DFT results

- osbornite (titanium nitride), Si replacing Ti (Si_Ti): r²SCAN (remark: not checked against measurements) one third of the trace of the isotropic elastic dipole tensor, Tr(P)/3 (positive if the defect expands the lattice) -5.1 eV
- sinoite (disilicon dinitride oxide), Se replacing O (Se_O): DD-RSH-CAM (remark: this charge state isn't settled) nearest-neighbour Se–N distance, charge state +2 2.30 Å, off-centre displacement of the Se atom at charge +2 1.28 Å, nearest-neighbour Se–Si distance, charge state +1 2.28 Å, off-centre displacement of the Se atom at charge +1 0.95 Å, nearest-neighbour Se–Si distance, charge state 0 2.19 Å, off-centre displacement of the Se atom at charge 0 0.90 Å
- Co occupying Ni sites at a symmetric tilt boundary in CsCl-type NiAl (Σ = 5, boundary plane (310), tilt axis [001]), 1.29 solute atoms/nm²: PBEsol (remark: not checked against measurements; the solute's site lies off the boundary plane) lowest segregation energy relative to the same kind of site in bulk NiAl (negative if bound) 0.02 eV
- amorphous oxide with a metal composition of In:Ga:Zn = 1:3:2, Zn atom (bonded to 4 O; 3.65 Å from the defect) at interstitial H (charge +1; as a hydroxyl; nearest metals Zn at 2.2 Å, Zn at 2.4 Å, Ga at 2.4 Å, Zn at 2.5 Å and Zn at 2.5 Å): r²SCAN (remark: not checked against measurements; a learned potential made the glass; without the cell's charged background, about 0.2 eV higher per unit of positive charge; with the core hole its sign may differ) initial-state Zn 1s core-level shift (CLS) from the mean Zn binding energy in the defect-free film 0.11 eV, initial-state Zn 1s core-level binding energy shift relative to the same atom in the defect-free structure 0.16 eV
- bare (110) face of tungsten, reaction aniline → C6H6N* + H* (by C-H scission), 1.13 nm² of surface per supercell: r2SCAN+rVV10 d_TS(C–H) of the bond cleaved in the reaction 1.66 Å, lower bound on the saddle-point imaginary frequency 1150 cm^-1
- O-covered Mo(110) (0.50 ML, threefold sites, 2×1), surface Mo atom (bonded to H, 2 O and 10 Mo; 1.1 Å below the adsorbate-free surface's top heavy atom) beside reacted SiH4 (split into SiH3 (on O) and H (on Mo)), 0.89 nm⁻² coverage: PBEsol ΔSCF on r2SCAN+rVV10 geometries (remark: its lab check passed, but had no case like this; other products may be lower) Mo 3d5/2 XPS peak position on a Fermi-referenced binding-energy scale calibrated with one measured line 228.13 eV, Mo 3d5/2 relative binding energy (substrate line set to zero) 0.23 eV
- Ta substituting for Cu in amorphous Cu50Ta50, averaged over the different sites: RPBE on r2SCAN geometries (remark: not checked against measurements; a learned potential made the glass; only 1 site gave a value; sites were chosen for an easy hop of the host's atom) barrier to jump into a neighbouring Cu vacancy 0.59 eV
- aqueous conversion of C7H5NO4 (singlet, protonated at carboxyl O ×2) to C7H5NO4 (singlet, protonated at carboxyl O and ring N), ligand, in any protonation state: dipicolinate: PBE0-D3(BJ)/SMD//B3LYP-D4 with no outer waters (remark: not checked against measurements) Gibbs energy change under standard-state conditions at 25 °C 11.4 kJ/mol
- aqueous cleavage of the Si-C bond of Si(OH)3-C2H5 (a cluster model of a low-k film, as made or after a plasma) by HF, explicit solvation by 3 further H2O, 1 mol dm⁻³ etchant, by an associative mechanism: ωB97M-V/SMD//B3LYP-D4 (remark: this method missed its lab check) Gibbs free energy of the reactant complex relative to the separated reactants at 25 °C 21.6 kJ/mol, activation free energy ΔG‡ from the isolated reactants to TS1 at 25 °C (H transfer with formation of the Si-F bond) 75.0 kJ/mol, free energy ΔG of the reaction intermediate referenced to infinitely separated reactants (adduct, 25 °C) 64.9 kJ/mol, Gibbs energy of the Si–C cleavage/H-transfer transition state (TS2) at 25 °C measured from the reactants at infinite separation 161.6 kJ/mol, G_rel of the product complex (25 °C, reference: infinitely separated reactants) -100.4 kJ/mol
- α-alumina (R-3c, no. 167), Pd replacing Al (Pd_Al), defects of charge +1 at 1×10²⁰ cm⁻³, no scattering by free electrons or holes, mean over crystal directions: HSE06 (partly with r2SCAN force constants) + T-matrix and Boltzmann transport (remark: the same calculation in r2SCAN missed its lab check on dopants that give free carriers) κ_L (300 K, defect mass perturbation only) 29.5 W m-1 K-1
- clean Si(001)-(2×1) apart from the reaction site, reaction Cl* + H* → HCl(g) (recombinative desorption) at neighbouring atoms of two dimers in one row (Si-Cl and Ge-H), slab model with a 2.36 nm² lateral cell: rev-vdW-DF2//r2SCAN+rVV10 (remark: not checked against measurements; the reference surface relaxed to a lower form) reaction energy to the separated products 1.85 eV
- gas-phase reaction TiF → Ti + F: a collision-limit estimate on CCSD(T)//PBE0-D3(BJ) (remark: not checked against measurements; a ground state's spin is unsure) common logarithm of an upper bound on the high-pressure-limit rate constant in s⁻¹ at 200 °C -45.3, common logarithm of an upper bound on the high-pressure-limit rate constant in s⁻¹ at 300 °C -34.7, common logarithm of an upper bound on the high-pressure-limit rate constant in s⁻¹ at 400 °C -27.3
- CHNCC* → CCNC* + H* on Al/Co-terminated CoAl(110): harmonic transition-state theory on optB88-vdW//rev-vdW-DF2 (remark: the same calculation in rev-vdW-DF2 missed its lab check on barriers; the program warned about an electronic state) log₁₀ of the forward rate constant k_f (s⁻¹) at 200 °C 8.3, log₁₀ of the forward rate constant k_f (s⁻¹) at 300 °C 9.3, log₁₀ of the forward rate constant k_f (s⁻¹) at 400 °C 10.0, log10 of the site-normalized backward rate constant in s⁻¹ at unit coverages, 300 °C 6.2
- non-crystalline In2O3, In atom (bonded to 5 O; 3.76 Å from the defect) at an O vacancy holding two H (charge +2; as one H on metal and a hydroxyl; the missing O was bonded to 4 In; nearest metals In at 2.1 Å, In at 2.5 Å, In at 2.8 Å, In at 2.9 Å and In at 3.5 Å): r²SCAN (remark: not checked against measurements; a learned potential made the glass; without the cell's charged background, about 0.2 eV higher per unit of positive charge; with the core hole its sign may differ) initial-state In 1s core-level shift (CLS) from the mean In binding energy in the defect-free film -0.06 eV, initial-state In 1s core-level binding energy shift relative to the same atom in the defect-free structure 0.03 eV
- neutral S atom interacting with a neutral Hg atom in vacuum, different orbitals for different spins, lowest state found: scalar-relativistic r2SCAN net number of unpaired spins at a separation of 1.5 Å 0.00, net number of unpaired spins at a separation of 1.6 Å 0.00, net number of unpaired spins at a separation of 1.8 Å 0.00, net number of unpaired spins at a separation of 2 Å 0.00, net number of unpaired spins at a separation of 2.2 Å 0.00, net number of unpaired spins at a separation of 2.4 Å 2
- an N vacancy near the interface of Si3N4 on the polar faces of Al0.25Ga0.75N, 3.4 Å into the amorphous Si3N4 from interface 1, the metal face, (0001), of Al0.25Ga0.75N against Si3N4, at a site bonded to 3 Si: HSE06 (remark: one site in one model) total spin magnetic moment (q = 0) 1 μB, d_min(Si–Si) across the vacancy, q = 0 2.38 Å, Hirshfeld spin on the main spin-bearing atom, Si, q = 0 0.48 μB